First-principles data

Within PBE, RbBiSe$_2$ (space group R$\bar{3}$m, #166) is found to have a volume of 33.1 Å³/atom. Y$_2$MnCrO$_6$ (space group P2$_1$/c, #14) was studied in r²SCAN, where its volume equals 11.0 Å³/atom.